According to r²SCAN on r²SCAN+rVV10 geometries, a surface Ru atom (bonded to 12 Ru; 3.2 Å below the surface's top heavy atom; one of 16 alike) of Ru(0001) with a quarter monolayer of atomic oxygen adsorbed at hcp hollows in a (2×2) arrangement has a Bader charge of Ru (ground state) of 0.05 e, a Bader charge of Ru (with the core hole, counting its charge) of -0.26 e and a range of the initial-state Ru 3d5/2 shifts over the like atoms (highest less lowest) of 0.12 eV.